DFT results

## clean Si(001)-2×1, calculated in a cell of four dimers, neutral C atom on Si's site, A_cell = 1.18 nm²
r²SCAN+rVV10 results
mean length of the C atom's bonds to the host (in the sixth atomic layer): 2.00 Å
mean length of the C atom's bonds to the host (in the ninth atomic layer): 2.01 Å